When a-S$_{0.56}$Sb$_{0.44}$ is calculated with r2SCAN+rVV10 (remark: a learned potential made the glass; this method failed its lab check; its conductivities tend to be low), the Allen–Feldman thermal conductivity κ$_{AF}$ at T = 600 K is 0.214 W/m-K. When amorphous hafnium lutetium oxynitride (Hf$_{0.7}$Lu$_{0.3}$O$_{0.74}$N$_{0.74}$) is calculated with r2SCAN+rVV10 (remark: a learned potential made the glass; this method failed its lab check; its conductivities tend to be low), the Allen–Feldman thermal conductivity κ$_{AF}$ at T = 600 K is 0.906 W/m-K. We ran r2SCAN+rVV10 on amorphous Sn60Zn33Al7 oxide (remark: a learned potential made the glass; this method failed its lab check; its conductivities tend to be low) and found that its Allen–Feldman thermal conductivity κ$_{AF}$ at T = 600 K is 0.943 W/m-K. We ran r2SCAN+rVV10 on amorphous Hf44Ta29Al22Sc5 oxide (remark: a learned potential made the glass; this method failed its lab check; its conductivities tend to be low) and found that its Allen–Feldman thermal conductivity κ$_{AF}$ at T = 100 K is 0.368 W/m-K, its Allen–Feldman thermal conductivity κ$_{AF}$ at T = 150 K is 0.520 W/m-K, its Allen–Feldman thermal conductivity κ$_{AF}$ at T = 200 K is 0.639 W/m-K, its Allen–Feldman thermal conductivity κ$_{AF}$ at T = 250 K is 0.727 W/m-K, its Allen–Feldman thermal conductivity κ$_{AF}$ at T = 400 K is 0.877 W/m-K and its Allen–Feldman thermal conductivity κ$_{AF}$ at T = 500 K is 0.925 W/m-K.